When HfAuGa (space group F-43m) is calculated with HLE16, the refractive index difference ne − no is 0.000.
When CdI2-type NiO2 is calculated with EV93 (remark: doubtful), the direction-averaged hole mass mh (harmonic mean) is 3.442 mₑ.
We ran HISS on RhMnAu2S4 (space group P2/c, no. 13) (2/2 SL) (remark: doubtful: the cell isn't fully relaxed) and found that its net magnetic moment μ is 0.5 μB per atom.
We ran DFT-PBEsol on SnCuU (space group P63/mmc, no. 194) and found that its near-Fermi-level density of states (DOS, window half-width ≈ 0.4 eV) is 1.480 states/eV per atom, its spin polarization near the Fermi level is 38.93 % and its maximum local spin moment is 2.354 μB.
When ZnNi2Fe2Ta (space group P-4m2, no. 115) (2/2 SL) is calculated with DFT (LDA) (remark: doubtful), the aggregate compressional wave velocity VP is 5.787 km/s, the polycrystalline shear wave velocity is 2.936 km/s and the θD from the mean sound velocity is 434.1 K.
We ran DFT-r2SCAN on hexagonal Lu2O3 and found that its direction-averaged hole mass mh (harmonic mean) is 0.940 mₑ.
We ran DFT-HSE06 on Mg4Ca2Se3S3 (space group P2/m, no. 10) (1/1 SL) and found that its direction-averaged hole mass mh (harmonic mean) is 0.447 mₑ.
When GaNiAuPt (space group P4/mmm, no. 123) (2/2 SL) is calculated with rMGGAC (remark: doubtful), the near-Fermi-level density of states (DOS, window half-width ≈ 0.4 eV) is 0.673 states/eV per atom.
When IrPtSi2 (space group P21/c) (2 + 2 superlattice) is calculated with DFT-HSE06, the volume is 14 Å³/atom.
We ran DFT (LDA) on CoNiFe2 (space group Imm2) (remark: doubtful: it includes the strain energy of another functional's geometry) and found that its formation enthalpy is 0.1 eV atom⁻¹.
We ran DFT (LDA) on Mn2HfAsP (space group P4/mmm, no. 123) (1/1 SL) (remark: doubtful: it includes the strain energy of another functional's geometry) and found that its formation enthalpy is -0.6 eV atom⁻¹.
We ran vdW-DF-C09 on Ca2PdIrIn (space group Pmmm) (1 + 1 superlattice) and found that its near-Fermi-level density of states (DOS, window half-width ≈ 0.4 eV) is 0.461 states/eV per atom.